DFT results

## anti-Ruddlesden-Popper Ca4Sb2O [I4/mmm]
diffusion Monte Carlo on cohesion (with LDA's fixed nodes, against r²SCAN+rVV10) results
diffusion Monte Carlo correction to the cohesive energy: -0.39 eV/atom

## MgBe4CN2 [R-3m]
diffusion Monte Carlo on cohesion (with LDA's fixed nodes, against r²SCAN) results
diffusion Monte Carlo correction to the cohesive energy: -0.26 eV/atom

## rhombohedral Al4C3 [R-3m]
diffusion Monte Carlo on cohesion (with LDA's fixed nodes, against r²SCAN+rVV10) results
diffusion Monte Carlo correction to the cohesive energy: -0.16 eV/atom

## cubic BaZrO3 [Pm-3m]
diffusion Monte Carlo on cohesion (with LDA's fixed nodes, against r²SCAN) results
diffusion Monte Carlo correction to the cohesive energy: 0.02 eV/atom